At the DFT-r2SCAN level, RuSbAs (space group P21/c) shows an average Ru-site bond length (7 nearest neighbors) of 2.600 angstrom.